crystal  space group  theory  remark  LiZnPTe4–LiZnPSe4 mixing energy (I-4 endmembers as reference) [meV per atom]
LiZnPTe2Se2  C2  HSEsol  doubtful: it includes the strain energy of another functional's geometry  4.819